According to r2SCAN+rVV10//rev-vdW-DF2, an adlayer of HCOO on Mo(321) (1.11 nm² cell) (remark: a forced packing, past saturation) has a mean formation energy per adsorbate (12.6 per nm², against H2O(g), CH4(g) and H2(g)) of 1.05 eV.

According to rev-vdW-DF2, cyclo[CCHCHCHCH] adsorbed on Si-terminated C54-TiSi2(111) precovered with 8.8 Si per nm² (surface cell area 1.36 nm²) (remark: this method missed its lab check on clean surfaces) has a formation energy (against CH4(g) and H2(g)) of 5.92 eV.

At the rev-vdW-DF2 level, the CH3C(CH2)CH2 adsorbate on Ru(10-11) shows a shortest bond from adsorbate C to surface Ru of 2.12 Å, a shortest bond from adsorbate H to surface Ru of 2.00 Å, a C-H bond length within the adsorbate of 1.15 Å and a longest C-C bond length within the adsorbate of 1.50 Å.

According to r2SCAN+rVV10//rev-vdW-DF2, SiH(ads) on δ-Ni2Si(100), Ni termination, axes chosen so that b < a < c (surface cell area 1.05 nm²) (remark: not checked against measurements; the surface itself rearranges; at best metastable in rev-vdW-DF2) has a mean formation energy per adsorbate (17.2 per nm², against SiH4(g) and H2(g)) of -0.16 eV.

At the r2SCAN+rVV10 level, a freestanding Hf0.5Zr0.5O2 membrane with (101) faces and 7 cation layers, derived from the centrosymmetric Pbcn polymorph (indices defined for lattice constants 4.9, 5.7, 5.2 Å, hafnium and zirconium occupying alternate planes, nothing adsorbed) (remark: not checked against measurements) shows a mean bond length in cation layer 1 (counted from the surface, mean of both faces) of 2.084 Å, a mean bond length in cation layer 2 (counted from the surface, mean of both faces) of 2.106 Å, a mean bond length in cation layer 3 (counted from the surface, mean of both faces) of 2.081 Å and a mean bond length in cation layer 4 (counted from the surface, mean of both faces) of 2.089 Å.

According to HISS, an N vacancy near the h-BN/monolayer WSe2 interface (1.9 Å into the h-BN from interface 1, total charge +2, reaction: H in the N vacancy → the vacancy + H on a nearby anion) (remark: one path at one site in one model; not checked against measurements) has a forward barrier of 1.98 eV, a reverse barrier of 1.64 eV and a reaction energy (final less initial state) of 0.33 eV.

According to HSE06 on r2SCAN geometries, an In atom (bonded to 5 O; 3.23 Å from the defect) at an O vacancy (charge +2; the missing O was bonded to 1 In, 1 Ga and 1 Zn; nearest metals In at 2.2 Å, Ga at 2.4 Å, Zn at 2.7 Å, Zn at 2.8 Å and In at 3.2 Å) in amorphous InGaZnO4 (a-InGaZnO4) (remark: such values missed their lab check, which had only other elements; a learned potential made the glass) has a quadrupole coupling C_Q of ¹¹⁵In of -237 MHz.

At the r²SCAN level, a Si-site vacancy next to B replacing Si in 4H-carborundum (P6_3mc) (h-site Si next to h-site Si, N↑ − N↓ equivalent to 1 μB with defect charge 0 and 0 μB with defect charge -1) (remark: the same atoms are lower as another defect; may be a broken-symmetry spin state; the spin is unsure; from an extrapolated curve; such barriers missed their lab check, and real ones can be far lower) shows a classical capture barrier from the configuration-coordinate curves (electron capture at charge 0) of 1.12 eV and a classical capture barrier from the configuration-coordinate curves (hole capture at charge -1) of 0.11 eV.

According to r2SCAN+rVV10, In-Gd co-doped wurtzite AlN with 12.5% In and 12.5% Gd on the cation sites (relaxed lattice parameters and positions (zero stress), one Al36In6Gd6N48 SQS, no configurational averaging) (remark: not checked against measurements) has a lattice constant a of 3.246 Å and a lattice constant c of 5.165 Å.

According to r2SCAN on r2SCAN+rVV10 geometries, a C atom (in C2H6GaO3; bonded to 3 H and Ga) of the adsorbed product of the step O-GaMe2* + O3 → O-GaMe(CH2-OOOH)* (earlier: GaMe3 binds at O-H and loses Me as CH4) on SiO2(101) (α-cristobalite, single SiOH: 4.9 nm⁻²) (θ = 0.61 nm⁻²) (remark: the product may have lower forms) has a Bader charge of C (ground state) of -0.42 e, a Bader charge of C (with the core hole, counting its charge) of -1.20 e and an adsorbate's gain of Bader electrons with the core hole (which overstates the charge transfer) of 0.11.

At the r2SCAN+rVV10 level, isolated Co atom on a suspended pristine 1H-MoTe2 monolayer (remark: this method missed its lab check) shows a binding energy (at its deepest site, against the free atom, positive if bound) of 3.44 eV, an energy relative to the free atom (at the transition state for passing through) of -1.11 eV, an energy relative to bulk Co (at its deepest site) of 1.45 eV and an energy relative to bulk Co (at the transition state for passing through) of 3.78 eV.

At the GGA-PBEsol level, a Co antisite on the Si site in B20 cobalt monosilicide (remark: not checked against measurements) shows a change in formation energy at a hydrostatic volume change of -1.5% of 25 meV, a change in formation energy at a hydrostatic volume change of +1.5% of -25 meV, a change in formation energy at -2% biaxial strain in the (001) plane of 30 meV, a change in formation energy at +2% biaxial strain in the (001) plane of -50 meV, a change in formation energy at -1% strain under uniaxial stress along [100] of 6 meV and a change in formation energy at +1% strain under uniaxial stress along [100] of -9 meV.

According to HSE06 ΔSCF, the mean line of the regular As atoms inside the GaAs in a stack of Al2O3/As-terminated GaAs(001) (remark: one small model of the interface) has a difference of the As 3d binding energy from that of gaseous AsH3 (the solid's counted from the valence band maximum of GaAs, and the gas's from the vacuum level) of -8.40 eV.

At the r2SCAN+rVV10 level, a wurtzite AlN(0001) capacitor with short-circuited Al(110) electrodes (thickness = 8 cation planes, misfit strain applied to the fcc Al electrodes, abrupt interfaces and a single domain assumed) (remark: this method missed its lab check; includes any change in the interface's bonding) shows a change in the electron barrier on polarization switching (pointing away from the electrode minus toward it) of -0.04 eV, a change in the electron barrier on polarization switching (pointing away from the electrode minus toward it, scaled to a thick film) of -0.04 eV and an effective screening length of -0.001 Å.

At the PBEsol ΔSCF on r2SCAN+rVV10 geometries level, a C atom (bonded to 3 H and C, and to Al of the surface) of intact adsorbed GaEt3 on Al2O3(0001) (α phase, clean surface) (θ = 0.73 nm⁻²) (remark: its lab check passed, but had no case like this; at best metastable, as a reacted form is lower) shows a core-level C 1s binding energy (from the vacuum level of the adsorbate-free surface, calibrated to one measured line) of 290.76 eV.

According to HSE06, an O vacancy near the interface of monoclinic HfO2(001) on amorphous SiO2 (3.4 Å into the amorphous SiO2 from interface 1, at a site bonded to 2 Si) (remark: one site in one model) has a net spin moment (charge state 0) of 0.00 μB and a shortest distance across the vacancy, Si-Si (charge state 0) of 2.60 Å.

At the GGA-PBEsol level, Al at the Σ3 (112)[1-10] symmetric tilt grain boundary in fcc Cu (one solute atom per 0.63 nm²) (remark: only its sign in r2SCAN was checked against measurements) shows a Rice-Wang change in the work of separation per solute atom (negative if embrittling) (solute at its most stable site on either fracture surface) of -0.08 eV.

At the r2SCAN ΔSCF level, a Ga atom (neighbours O at 1.82, 1.84 and 1.94 Å; H at 1.56 Å; nearest metal In at 3.05 Å; 1.56 Å from the defect) at interstitial H (charge -1; as H on metal; nearest metals Ga at 1.6 Å, Ga at 2.1 Å, Ga at 3.1 Å, In at 3.2 Å and In at 3.2 Å) in amorphous In-Ga-Zn oxide (In:Ga:Zn = 3:1:1) (remark: not checked against measurements; a learned potential made the glass; usually not the lowest form at this charge; without the cell's charged background, about 0.2 eV higher per unit of positive charge) shows a core-level Ga 2p binding-energy shift (relative to its element's mean in the defect-free film) of -0.73 eV.

At the LC-ωPBE-D3(BJ)/SMD//B3LYP-D4 with no outer waters level, the aqueous half-reaction [AsO3(OH)]²⁻ + 2 H⁺ + 2 e⁻ ⇌ [AsO2(OH)]²⁻ + H2O (remark: the same calculation in ωB97M-V/SMD missed its lab check; the method's mean absolute error on like measurements is 0.44 V) shows a standard reduction potential vs SHE of -0.03 V.

According to rev-vdW-DF2, an adsorbed Mn monomer on clean W2N(001) in the tetragonal β-Mo2N-type phase (remark: the same calculation in r2SCAN+rVV10 missed its lab check on metal adatoms; the surface is metastable, as it has a lower form; one such structure, met by chance) has an adsorption energy from the free atom, once it has entered or rearranged the surface of -3.888 eV.

At the ωB97X-D3(BJ) level, the gas-phase reaction CuCl + CH3 → Cu + CH3Cl shows an activation entropy at 298 K and 1 bar (from separated reactants, doublet path) of -127.6 J/(mol K) and a zero-point contribution to the activation enthalpy (from separated reactants, doublet path) of 10.5 kJ/mol.

According to transition-state theory on rev-vdW-DF2//r2SCAN+rVV10, the etch step (*Si)3SiF + H(g) → (*Si)2SiHF + *Si• (H• breaking the Si-Si back bond) on Si(111) covered by 1 ML F (one per top Si atom) (1.15 nm² surface cell) (remark: r2SCAN+rVV10 missed its lab check on barriers; semilocal DFT tends to lower or remove radicals' barriers; the saddle may be that of another motion) has a log10 of the rate of crossing the barrier in s⁻¹ (from the gas at 1 Torr, per free site, 25 °C) of 5.4, a log10 of the rate of crossing the barrier in s⁻¹ (from the gas at 1 Torr, per free site, 250 °C) of 5.4 and a log10 of the rate of crossing the barrier in s⁻¹ (from the gas at 1 Torr, per free site, 600 °C) of 5.4.

At the r2SCAN+rVV10 level, the reaction [C6H6N]* + Ru(tmm)(CO)3 → [C6H6N]Ru(tmm)(CO)2* + CO (Ru(tmm)(CO)3 = tricarbonyl(trimethylenemethane)ruthenium) at a full inhibitor layer of aniline (bound by aniline + OH* → C6H6N* + H2O; 2.3 per nm²) on hydroxylated m-ZrO2(-111) with 4.5 × 10¹⁴ bridging OH/cm² (1.33 nm² supercell) (remark: not checked against measurements) shows a reaction energy (from the separated reactants to the adsorbed products) of 0.71 eV.

According to B2GP-PLYP-D3(BJ)//ωB97X-D3(BJ), the reaction CHFClI(g) + e⁻ → CHClI(g) + F⁻(g) (remark: not checked against measurements) has a thermochemical threshold energy at 0 K of 1.09 eV.

At the rev-vdW-DF2 level, one Zn atom on free-standing monolayer 1H-NbS2 with two S vacancies, one in each face and as close as they can be (remark: not checked against measurements) shows a barrier to pass through the sheet from where it lands of 1.76 eV.

At the ωB97M-V/C-PCM//B3LYP-D4 level, the aqueous cleavage of the Ge-O bond of Ge(OH)3-OSi(OH)3 (a cluster model of SiGe's oxide) by HF2⁻ (3 further explicit waters, etchant at 1 mol/L, an alternative to the lowest path found, associative path) (remark: this method missed its lab check; the vibrations don't confirm a saddle) shows a Gibbs energy barrier at 25 °C (largest rise from the reactants or any minimum reached first) of 32.2 kJ/mol.

According to ωB97X-D3(BJ), gaseous WO2(NEtMe)2⁺ (doublet, cation of: bis(ethylmethylamido)dioxotungsten) has a W-O distance (center to ligand) of 1.699 Å, a shortest W-N distance (center to ligand) of 1.919 Å, a longest W-N distance (center to ligand) of 2.090 Å, a N-W-N angle of 107 degrees, a smallest N-W-O angle of 104 degrees and a largest N-W-O angle of 114 degrees.

At the transition-state theory with Eckart tunneling on ωB97M-V//ωB97X-D3(BJ) level, the gas-phase addition MoO2Cl2 + H2 → Mo(OH)2Cl2 (remark: not checked against measurements; needs a change of spin, so may be far slower; may be far slower at low pressure; a path in another spin may be far faster) shows a log10 of the reaction probability per collision (100 °C, singlet path, high-pressure limit) of -31.1, a log10 of the reaction probability per collision (200 °C, singlet path, high-pressure limit) of -26.3, a log10 of the reaction probability per collision (300 °C, singlet path, high-pressure limit) of -22.7 and a log10 of the reaction probability per collision (400 °C, singlet path, high-pressure limit) of -20.0.

At the LAK on r2SCAN geometries level, an O atom (bonded to 3 Ga; 2.41 Å from the defect) at an O vacancy holding one H (charge +1; as H on metal; the missing O was bonded to 3 Ga; nearest metals Ga at 1.8 Å, Ga at 2.2 Å, Ga at 2.3 Å, Ga at 2.8 Å and Ga at 3.4 Å) in amorphous In-Ga oxide (In:Ga = 1:5) (remark: such values missed their lab check; a learned potential made the glass) shows a quadrupole coupling C_Q of ¹⁷O of 5.35 MHz.

According to transition-state theory on r2SCAN-D4//PBE0-D3(BJ), the gas-phase reaction TiCp2Me2 + NH3 → TiCp2Me(NH2) + CH4 (remark: not checked against measurements; the barrier from the reactants' complex may be much higher) has a log10 of the rate per molecule in s⁻¹ under 100 Pa of the co-reactant (200 °C) of -11.1, a log10 of the rate per molecule in s⁻¹ under 100 Pa of the co-reactant (300 °C) of -8.8 and a log10 of the rate per molecule in s⁻¹ under 100 Pa of the co-reactant (400 °C) of -7.2.

At the r2SCAN+rVV10 level, Gd-doped monoclinic Hf0.5Zr0.5O2 (P21/c) with Gd on 6.25% of cation sites and charge-compensating vacancies on 1.56% of O sites (epitaxially strained to the (111) plane of the polar phase at +3% biaxial strain, in its own lowest-energy orientation, single Hf15Zr15Gd2O63 SQS) shows a mean Bader charge of Gd of 2.20 e, a mean Bader charge of Hf of 2.72 e, a mean Bader charge of Zr of 2.68 e and a mean Bader charge of O of -1.35 e.

At the harmonic transition-state theory on rev-vdW-DF2 level, the reaction Ni(CH2CHCH)* → Ni* + CH2CHCH* on Al/Ni-terminated NiAl(110) (remark: this method missed its lab check on barriers) shows a log10 of the forward rate constant in s⁻¹ (200 °C) of 3.6, a log10 of the forward rate constant in s⁻¹ (300 °C) of 5.2, a log10 of the forward rate constant in s⁻¹ (400 °C) of 6.4 and a log10 of the backward rate constant in s⁻¹ (300 °C, per site at unit coverages) of 9.7.